First-principles data

With GAM, we obtain for Li3LaAg4 (R-3m) (remark: doubtful: it includes the strain energy of another functional's geometry) a heat of formation of 0.00 eV/atom.
With vdW-DF-C09, we obtain for Rb₂NaTa₃Se₉ (P-3m1) (remark: doubtful: it includes the strain energy of another functional's geometry) a heat of formation of -0.79 eV/atom.
Calculations on La₃Au₃Sb₂AsH₃ (R3) with PET-MAD-S 1.6 (machine-learned potential) yield a heat of formation of -0.82 eV/atom.
Calculations on ZnIn₂GeO₆ (R3) with DFT (LDA) yield a heat of formation of -1.99 eV/atom.
With DFT (LDA), we obtain for In₃BN₄ (P-6m2) (remark: doubtful: it includes the strain energy of another functional's geometry) a heat of formation of 0.36 eV/atom.
Calculations on Ti₄FeC₂N₃ (R3m) with PET-OMat-S (machine-learned potential) yield a heat of formation of -1.05 eV/atom.
Calculations on MnPd₂Co (I4/mmm) with SevenNet-l3i5 (machine-learned potential) yield a heat of formation of -0.09 eV/atom.
With AM05, we obtain for RbNaZnTe₂ (C2/c) a heat of formation of -0.76 eV/atom.
In the lab, Ca3SiO5 (phase not stated) shows a formation enthalpy of -2929.2 kJ/mol (single crystal, 298 K). With rev-vdW-DF2, we obtain for Ca₃SiO₅ (I4/mcm) (remark: doubtful: it includes the strain energy of another functional's geometry) a heat of formation of -3.21 eV/atom.
With SevenNet-l3i5 (machine-learned potential), we obtain for Ta₂V₂Cr₇FeMo₄ (I-42m) a heat of formation of -0.06 eV/atom.
With DFT-PBEsol, we obtain for MnP-type PdGe (Pnma) a heat of formation of -0.51 eV/atom.
With DFT-HSE06, we obtain for V₂Sn (I4/mmm) (remark: doubtful: it includes the strain energy of another functional's geometry) a heat of formation of -0.16 eV/atom.
With rev-vdW-DF2, we obtain for TaTe₂ (P6₃/mmc) a heat of formation of -0.30 eV/atom.
With BLYP, we obtain for CaCu₂Zn₃O₆ (P31m) (remark: doubtful: it includes the strain energy of another functional's geometry) a heat of formation of -1.47 eV/atom.
Calculations on Nb2PtAl3 (R-3m) with DFT-HSE06 yield a heat of formation of -0.78 eV/atom.
With DFT-r2SCAN, we obtain for Nb₄Mn₄Ru₄Al₃Ga (P-43m) a heat of formation of -0.37 eV/atom.
With DFT-HSE06, we obtain for NbAlCo (P63/mmc) (remark: doubtful: a missing or small moment may come from starting with too little spin, or none) a heat of formation of -0.15 eV/atom.
Calculations on TiBi₂AlO₆ (R3) with DFT-HSE06 yield a heat of formation of -2.01 eV/atom.
Calculations on chalcopyrite BeSiN₂ with DFT (LDA) (remark: doubtful: it includes the strain energy of another functional's geometry) yield a heat of formation of -1.58 eV/atom.
With DFT-r2SCAN, we obtain for TaW₃S₇Te (P3m1) (remark: doubtful: it includes the strain energy of another functional's geometry) a heat of formation of -0.83 eV/atom.
With PET-OMat-S (machine-learned potential), we obtain for ScPtCuIn (F-43m) a heat of formation of -0.64 eV/atom.
With DFT-r2SCAN, we obtain for InLuGe2O7 (C2/m) (remark: doubtful: it includes the strain energy of another functional's geometry) a heat of formation of -2.35 eV/atom.
With r2SCAN+D3(BJ), we obtain for AlGaS₂Se (Cmc2₁) a heat of formation of -1.01 eV/atom.
With PET-OMat-S (machine-learned potential), we obtain for FePtNiSi3 (Pmm2) a heat of formation of -0.29 eV/atom.